{"formula": "GeMnNa₂O₄", "sg": "Pc, no. 7", "case": "substitutional iron impurity at the manganese site (Fe(Mn)), 1 in 4", "xc": "r²SCAN+rVV10", "remark": "doubtful: it includes the strain energy of another functional's geometry", "substitution energy [eV]": 1.55}